Computed values

We ran WC on Y2In2AlN5 (R-3m) (remark: doubtful: it includes the strain energy of another functional's geometry) and found that its ΔH<sub>f</sub> is -1.08 eV per atom.
We ran TM on ordered Si<sub>0.5</sub>Ge<sub>0.125</sub>Sn<sub>0.375</sub> (P-43m) and found that its ΔH<sub>f</sub> is 0.13 eV per atom.
When GaNaSe<sub>2</sub>S (Cm) is calculated with SG4, the ΔH<sub>f</sub> is -0.46 eV per atom.
When Mg2PbZnSe4 (I-42m) is calculated with GGA-PBEsol, the ΔH<sub>f</sub> is -0.81 eV per atom.
We ran r²SCAN on ordered Ba<sub>0.25</sub>Sr<sub>0.25</sub>Ca<sub>0.5</sub>O (Cmmm) and found that its ΔH<sub>f</sub> is -2.91 eV per atom.
When Cu2HgSiS4 (Pc) is calculated with vdW-DF-cx, the ΔH<sub>f</sub> is -0.51 eV per atom.
When NiTiSi<sub>4</sub> (R-3m) is calculated with PET-OMat-S (machine-learned potential), the ΔH<sub>f</sub> is -0.34 eV per atom.
We ran r²SCAN on kesterite Cu2CdGeS4 (I-4) and found that its ΔH<sub>f</sub> is -0.53 eV per atom.